Simulation summary

## rutile ZnF2 (P42/mnm), (110) surface, 10.2 Å film
TPSS results
electron affinity χ: 4.7 eV

## Cs4I3Br (Im-3m)
DFT-PBE results
crystal density: 4.203 g/cm3
mean nearest-neighbour (NN) spacing: 3.993 Å
unit-cell edge length a: 9.221 Å
average distance from Br to its 8 nearest neighbors: 3.993 Å
average distance from I to its 8 nearest neighbors: 3.993 Å

## BeHgZnTe3 (0 1 0) (Cm, monoclinic), t_film = 6.4 Å
DFT-PBEsol results
electron affinity χ: 3.7 eV

## TiGeSi (Fdd2, orthorhombic)
DFT-PBEsol results
average DOS within approximately ±0.4 eV of the Fermi level: 0.352 states/eV per atom